Calculations on K on Te's site in α-TeO2 in P41212 with hybrid DFT (HSE06) yield a d<sub>min</sub>(K–O), q = +1 of 2.50 Å, a distance of the K atom from the lattice site, charge +1 of 0.56 Å, a d<sub>min</sub>(K–O), q = -1 of 2.50 Å, a distance of the K atom from the lattice site, charge -1 of 0.63 Å, a d<sub>min</sub>(K–O), q = -3 of 2.53 Å and a distance of the K atom from the lattice site, charge -3 of 0.66 Å.

With DFT (r2SCAN), we obtain for the K<sub>i</sub> defect in wurtzite beryllia (remark: the guest may have taken a host atom's site; this charge state isn't settled) a d<sub>min</sub>(K–O), q = -3 of 2.13 Å.

Calculations on K on Nb's site in ferroelectric LiNbO3 in R3c with DD-RSH-CAM yield a d<sub>min</sub>(K–O), q = -2 of 2.35 Å, a distance of the K atom from the lattice site, charge -2 of 0.39 Å, a d<sub>min</sub>(K–O), q = -4 of 2.32 Å and a distance of the K atom from the lattice site, charge -4 of 0.11 Å.

With DFT (r2SCAN), we obtain for the K<sub>i</sub> defect in ferroelectric orthorhombic hafnium dioxide (remark: this charge state isn't settled) a d<sub>min</sub>(K–O), q = -5 of 2.22 Å.

With hybrid DFT (HSE06), we obtain for K on Nb's site in B-Nb2O5 in C2/c a d<sub>min</sub>(K–O), q = -1 of 2.41 Å, a distance of the K atom from the lattice site, charge -1 of 0.62 Å, a d<sub>min</sub>(K–O), q = -2 of 2.41 Å, a distance of the K atom from the lattice site, charge -2 of 0.55 Å, a d<sub>min</sub>(K–O), q = -4 of 2.36 Å and a distance of the K atom from the lattice site, charge -4 of 0.38 Å.